First-principles data

- Pb3O4 in P42/mbc, Zr substituting for Pb (6-fold site), 1 in 12: r2SCAN substitution energy E_sub -7.62 eV
- Sc3Hf2N4 in C2/m, As substituting for N (next to 3 Hf and 3 Sc), 1 in 12: PBEsol density of electronic states g(E) within roughly 0.4 eV on either side of the Fermi level 0.332 states/eV per atom
- tetragonal WRuNi2(100) slab in I-4m2, 3.7-Å-thick slab: HSE06 vacuum work function 4.70 eV
- tetragonal Sr4BiTe2Br in I4/mmm, Se incorporated on the Br sublattice, substituted fraction x = 1/4: PBEsol (remark: doubtful) net μ_spin per cell 0.189 Bohr magnetons, maximum spin magnetic moment on a single atom 0.055 Bohr magnetons
- tetragonal Hf4RhCu in P4/mmm, Fe incorporated on the Cu sublattice, substituted fraction x = 1/4: PBEsol density of electronic states g(E) within roughly 0.4 eV on either side of the Fermi level 0.821 states/eV per atom
- monoclinic ordered In0.8Ga0.2As in Cm, neutral In on the As site (site 3 of 5), 30-atom cell, chemical potentials of the pure elements: PET-OMat-S (machine-learned potential) formation energy 1.95 eV
- Ag4Al3 in C2/m, (001) surface, 13.0 Å film: PBEsol ⟨dNN⟩ 2.685 angstrom, film thickness measured between the outermost atomic centers 11.63 angstrom, closest atom–atom distance 2.621 angstrom
- orthorhombic Mo12IrNiAl2 in Pmm2, neutral interstitial N, 32-atom supercell: HSE06 density of electronic states g(E) within roughly 0.4 eV on either side of the Fermi level 0.543 states/eV per atom
- rhombohedral Nb6Ru7(10-11) slab in R-3m, 8.7-Å-thick slab: HSE06 density of electronic states g(E) within roughly 0.2 eV on either side of the Fermi level 0.612 states/eV per atom
- tetragonal MoFe4(001) slab in I4/mmm, 14.5-Å-thick slab: PET-OMat-S (machine-learned potential) E_surf 2.60 J/m²
- Sc4In2O in I4/mmm: r2SCAN E_form -1.28 eV per atom
- monoclinic W2Co3CuNi2 in C2: LAK (remark: doubtful: it includes the strain energy of another functional's geometry) E_form 0.36 eV per atom
- Zn2Pt19Ag15 in Cm, far pair: r2SCAN (remark: doubtful: the cell, or its vacuum, may be too small for this result) pairwise interaction energy ΔE_int (positive = repulsive) -0.204 eV
- monoclinic ordered AlP0.4As0.6(100) slab in C2, 4.4-Å-thick slab: PET-MAD-S 1.6 (machine-learned potential) E_surf 1.62 J/m²
- cubic V4SbSe8(001) slab in F-43m, 5.1-Å-thick slab: r2SCAN ⟨dNN⟩ 2.448 angstrom, film thickness measured between the outermost atomic centers 3.089 angstrom, closest atom–atom distance 2.367 angstrom
- tetragonal platinum(II) sulfide in P42/m: B3PW91 computed E_gap 1.53 eV; vs expt.: PtS (tetragonal, B17, P42/mmc): optical gap = 0.8 eV (polycrystal)
- triclinic AuSn3Sb in P1, neutral interstitial O, 30-atom cell, chemical potentials of the pure elements: MACE-MPA-0 (machine-learned potential) formation energy -1.80 eV
- monoclinic PdV2Te6 in C2/m: r2SCAN+D3(BJ) mean layer spacing 6.004 angstrom
- monoclinic Ag2HgGeS3Se(010) slab in Cm, 15.9-Å-thick slab: rMS-RPBEl (remark: doubtful: it includes the strain energy of another functional's geometry) E_surf 0.08 J/m²
- monoclinic Al5Sb3Te3 in Pm, P incorporated on the Te sublattice (2-fold site), substituted fraction x = 1/9: r2SCAN substitution energy E_sub 1.31 eV
- tetragonal Pt2PdAu9 in P4/mmm, neutral Pt vacancy, 24-atom cell, chemical potentials of the pure elements: PET-OMat-S (machine-learned potential) formation energy 0.28 eV
- monoclinic CaMnF5 in C2/c, In incorporated on the Ca sublattice, substituted fraction x = 1/4: PBEsol (remark: not the ground state) net μ_spin per cell 17 Bohr magnetons, maximum spin magnetic moment on a single atom 3.580 Bohr magnetons
- L12 FePd3 in Pm-3m, Mo incorporated on the Fe sublattice, substituted fraction x = 1/8: r2SCAN+rVV10 (remark: doubtful) net μ_spin per cell 32.69 Bohr magnetons
- Sr2BiI, (11-20)-oriented film, about 10 Å thick, orientation given in the ordered crystal's axes, with phosphorus in place of the outermost bismuth: PBEsol computed lowest direct band-gap energy E_dir 1.097 eV